Within B2GP-PLYP-D3(BJ)//ωB97X-D3(BJ), the gas-phase dissociative electron attachment e⁻ + TeCl(OMe) → Te(OMe) + Cl⁻ (remark: not checked against measurements) is found to have a 0 K thermochemical threshold energy of -0.84 eV.